First-principles data

Task: estimate the DFT-HSE06 result for Ac3 Cs4 La1 S8 [R-3m, no. 166].
Answer: calculated band gap Eg 3.50 eV

Q: What does DFT-r2SCAN give for Au3 Bi1 Sr2 Zn4 [P-4m2, no. 115]?
A: The calculated band gap Eg is 0.00 eV.

Task: estimate the DFT-HSE06 result for O6 Pt1 Sr2 Y1 [P2₁/c, no. 14].
Answer: calculated band gap Eg 0.80 eV

Task: estimate the DFT-HSE06 result for K3 O6 Pm1 Pr2 [C2/m, no. 12] (remark: 4f levels left out).
Answer: calculated band gap Eg 5.11 eV